Simulation summary

Calculations on K3CeAc3O8 (space group R-3m) with DFT-r2SCAN yield an atomic volume of 20.7 Å³/atom.